Calculated properties

NaGeS (P-3m1) was studied in r²SCAN+rVV10, where its shear modulus equals 14 GPa and its Young's modulus equals 38 GPa.
Within r²SCAN with independent particles and HSE06's gap, at long wavelengths, KUS3 (I4/mcm) is found to have a long-wave birefringence by independent particles of 0.057 and a long-wave refractive index by independent particles of 2.75.
Within DFT (r2SCAN), TiTc2Se (titanium technetium selenide) (P4/nmm) is found to have a net magnetic moment of 0.00 μB/atom.
Ti3VB6 (titanium vanadium boride) (Amm2) (spin-orbit: if heavy) was studied in phonons alone in r²SCAN, at 300 K, where its phonon-limited resistivity at 300 K equals 15.66 μΩ cm and its mean free path of electrons at 300 K in r2SCAN, with any correction for spin-orbit coupling equals 13.7 nm.
a (100)-oriented Mn2GeSi surface (P21) was studied in DFT (r2SCAN), where its work function equals 4.46 eV.
BaZn3O4 (barium zinc oxide) (Cmc21) was studied in HSEsol, where its calculated band gap equals 3.35 eV.
Ga4Sb3As (P-43m) was studied in r²SCAN+rVV10, where its bulk modulus equals 59 GPa.
Be5O4F2 (Amm2) was studied in hybrid DFT (HSE06), where its calculated least direct gap equals 7.51 eV.
Within DFT (r2SCAN), Be2GaO2(BO3) (Imma) is found to have a volume of 8.1 Å³/atom.
Within r²SCAN+rVV10, a (100) slab of BiZnAlS4 (bismuth zinc aluminum sulfide) (P4/nnc) (remark: perhaps lowered by a distortion) is found to have a surface energy of 0.42 J/m2.
Within r²SCAN+rVV10, ZrIn2 intermetallic (I41/amd) is found to have a density of 8.13 g/cm³, an energy above competing phases of -18 meV/atom, a cohesive energy of 4.18 eV/atom and a states at Fermi level of 0.30 per eV per atom.
Within DFT (r2SCAN), Al9Bi2Sb9 (aluminum bismuth antimonide) (R3m) is found to have a formation energy of -0.21 eV/atom.